Within LAK on r2SCAN geometries, a Ga atom (bonded to 4 O at 1.84 to 1.89 Å) (the higher in coupling of 2 such) in amorphous oxide of In and Ga in the atomic ratio 1:5 (pristine, quenched model 1) (remark: such values missed their lab check; a learned potential made the glass) is found to have a ⁷¹Ga quadrupolar coupling constant C_Q of 9.9 MHz. CHCHC/TiSi(210) (Si termination, lattice parameters b < c < a) was studied in rev-vdW-DF2, where its net QTAIM charge on the adsorbate equals -2.16 e, its Δφ on adsorption at 0.97 nm² per adsorbate equals -0.21 eV and its largest harmonic frequency of the adsorbed species equals 2997 cm^-1. The point defect V(Si) in zinc-blende Si0.5Ge0.5 (space group F-43m) (an ordered alloy, charge -3, spin 1/2, about C2v symmetry, nucleus: Si with 4 Ge at 2.40 Å, 6.23 Å from the atom with the most spin, mean of 4 alike) was studied in HSE06 (remark: the isotropic part lacks core polarization), where its ²⁹Si principal hyperfine coupling constant (smallest in magnitude) equals -5.63 MHz, its intermediate-magnitude principal value of the ²⁹Si hyperfine tensor equals -5.93 MHz and its largest-magnitude principal value of the ²⁹Si hyperfine tensor equals -8.72 MHz. Within r2SCAN+rVV10, the reaction aniline → NHPh* + H* (by N-H scission, opening one of the surface's Si-Si bonds) on Si(110) at 1 ML H coverage (one H on every top-layer Si) (slab cell with a surface area of 1.25 nm²) (remark: this method missed its lab check on barriers) is found to have an energy barrier with respect to the adsorbed state of 1.58 eV and an E_TS relative to the separated reactants of 1.10 eV. Within r2SCAN, an In atom (bonded to 6 O; to 5 O without the defect; 3.67 Å from the defect) at interstitial H (charge -1; as H on metal; nearest metals In at 1.9 Å, In at 2.0 Å, In at 2.2 Å, Zn at 2.9 Å and In at 3.5 Å) in amorphous In-Ga-Zn oxide (In:Ga:Zn = 5:1:6) (remark: such values missed their lab check, which had only other elements; a learned potential made the glass; usually not the lowest form at this charge; includes a lasting rearrangement of the glass) is found to have a C_Q(¹¹⁵In) of -129 MHz and a quadrupole asymmetry parameter η of 0.75. Within ωB97X-D3(BJ), the gas-phase reactant complex for MoOF4 + SiH(NH2)3 → MoH(OSi(NH2)3)F4 (singlet; second reactant: a molecular model of a hydride on nitride; surface modeled: silicon nitride) is found to have a ΔS with respect to the free reactants at 298 K and 1 bar of -172.9 J/(mol K), a Mo–N bond length (additional bond between the reactants) of 2.23 Å, a Mayer bond order of the extra molybdenum–nitrogen bond connecting the two reactant fragments of 0.57 and a net Hirshfeld charge on the first reactant moiety of -0.24 e. charge-compensated Er-doped tetragonal HfO2 (P42/nmc) with Er on 6.25% of cation sites and vacancies on 1.56% of O sites (+2% biaxial strain relative to the polar phase's (111) plane, lowest-energy orientation for this phase, one Hf30Er2O63 SQS cell) was studied in HSE06 on r2SCAN+rVV10 geometries (remark: not checked against measurements; the tetragonal cell is distorted, and is tetragonal only on average; 4f levels left out), where its calculated bandgap energy (counting any defect levels) equals 5.9 eV. Within optB88-vdW//rev-vdW-DF2, the reaction C2H6* → C2H5* + H* on Si-terminated NbSi2(10-12) (remark: the same calculation in rev-vdW-DF2 missed its lab check) is found to have an activation energy (E_a) relative to the adsorbed reactant state of 1.17 eV and an E_a,app (from the gas-phase reactant) of 0.89 eV.